Computed values

formula  system  method  result
rutile MgF₂  ε = +2% along [001], all other strain components zero  GGA-PBEsol  avg. NN distance r_NN 1.996 angstrom; minimum distance from F to its nearest neighbors 1.996 angstrom; distance from F to its farthest first-shell neighbor 2.024 angstrom
half-Heusler ScNiSb  +1% (111) biaxial strain, out-of-plane dimension fixed  GGA-PBEsol  avg. NN distance r_NN 2.616 angstrom; minimum distance from Sc to its nearest neighbors 2.616 angstrom; distance from Sc to its farthest first-shell neighbor 2.636 angstrom